Computed values

- monoclinic RuTl2Cl2Br4 (110) [No. 12], 11.3 Å slab: PBEsol theoretical band-gap energy 0.00 eV
- orthorhombic CsPO2H2 [No. 62]: sX-LDA theoretical band-gap energy 6.19 eV
- trigonal Sn2AuCo3 (10-10) [No. 164], 11.2 Å slab: PBEsol theoretical band-gap energy 0.00 eV
- tetragonal Sn4PbSeTe4 [No. 139]: r2SCAN theoretical band-gap energy 0.00 eV
- hexagonal SnPtLu (10-10) [No. 189], 19.1 Å slab: HISS theoretical band-gap energy 0.00 eV
- tetragonal GaCu2BaS4 [No. 121]: HSE12 theoretical band-gap energy 0.00 eV
- hexagonal caesium hydride [No. 194]: r2SCAN theoretical band-gap energy 2.56 eV; vs experiment: CsH (Fm-3m): band gap 4.4 eV (at zero pressure)
- orthorhombic Ni3CoSi4 (110) [No. 26], 8.5 Å slab: BLYP theoretical band-gap energy 0.00 eV
- cubic InCsBr3 (110) [No. 225], 8.0 Å slab: PBEsol theoretical band-gap energy 1.71 eV
- Ni3SnSe4 [Amm2]: HSE12 theoretical band-gap energy 0.00 eV
- monoclinic iridium diphosphide (010) [No. 14], 14.5 Å slab: HSE06 theoretical band-gap energy 0.29 eV; vs experiment: bulk IrP2 (arsenopyrite, P21/c): optical gap 1.0 eV (powder, 295 K, approximate, diffuse reflectance)
- tetragonal Rh2YCa (110) [No. 123], 4.8 Å slab: LDA theoretical band-gap energy 0.00 eV
- Sc2ZrIn, (100) film, about 13 Å thick ({110} on the underlying tetragonal axes), with Ti for the outermost Sc: r2SCAN theoretical band-gap energy 0.00 eV
- tetragonal Ac4O4Br3Cl [No. 107]: LDA theoretical band-gap energy 4.10 eV
- tetragonal HgCd2S2Te (100) [No. 119], 8.6 Å slab: HSE06 theoretical band-gap energy 1.60 eV
- orthorhombic strontium pyroniobate [No. 36]: PBEsol theoretical band-gap energy 2.64 eV; vs experiment: band gap 3.9 eV (layered perovskite)